Simulation summary

AuAl2 in Fm-3m, dissolved Os, rich limits set by the pure elements or spontaneous vacancies, ignoring other compounds
functional: PBEsol on r2SCAN geometries
remark: the same calculation in r2SCAN missed its lab check
Q (V_Al mechanism, equilibrium, Au-rich, from the most stable site): 3.68 eV
equilibrium activation energy Q for diffusion via Al vacancies in the Al-rich limit, measured from its lowest-energy site: 6.39 eV

niobium trialuminide in I4/mmm, Os impurity, rich limits set by the pure elements or spontaneous vacancies, ignoring other compounds
functional: r2SCAN
remark: this method missed its lab check
Q (V_Al mechanism, equilibrium, Nb-rich, from the most stable site): 2.85 eV
equilibrium activation energy Q for diffusion via Al vacancies in the Al-rich limit, measured from its lowest-energy site: 5.77 eV

platinum dialuminide in Fm-3m, Co impurity, rich limits set by the pure elements or spontaneous vacancies, ignoring other compounds
functional: r2SCAN
remark: this method missed its lab check
Q (V_Al mechanism, equilibrium, Pt-rich, from the most stable site): 1.89 eV
equilibrium activation energy Q for diffusion via Al vacancies in the Al-rich limit, measured from its lowest-energy site: 5.70 eV